## rutile SnO$_2$, clean (110) surface, ordered monolayer of the phosphonic acid C10H6F17O3P (R-PO(OH)2 → RPO3H* + H*, R = 1H,1H,2H,2H-perfluorodecyl, H* on a surface anion), packing density 2.33 molecules/nm², 1 per supercell
optB88-vdW on rev-vdW-DF2 geometries results
remark: not checked against measurements; sensitive to the slab's thickness; protons moved, so the layer isn't quite the equation's product
monolayer formation energy per molecule from the uncoated substrate and the vapor (negative values favorable): -4.94 eV

## pristine Co(0001), ordered monolayer of the phosphonic acid C18H39O3P (R-PO(OH)2 → RPO3H* + ½ H2, R = octadecyl), packing density 4.76 molecules/nm², 1 per supercell
r²SCAN+rVV10 on rev-vdW-DF2 geometries results
remark: not checked against measurements
monolayer formation energy per molecule from the uncoated substrate and the vapor (negative values favorable): -3.27 eV
work function of the surface without the monolayer: 5.12 eV

## pristine Rh(111), ordered monolayer of the phosphonic acid C8H19O3P (R-PO(OH)2 → RPO3H* + ½ H2, R = octyl), packing density 3.22 molecules/nm², 1 per supercell
rev-vdW-DF2 results
remark: not checked against measurements
monolayer formation energy per molecule from the uncoated substrate and the vapor (negative values favorable): -2.06 eV
energy change per unit area on reaction of the gas with the uncoated surface (negative if energy is released): -6.6 eV/nm²
work function of the surface without the monolayer: 5.46 eV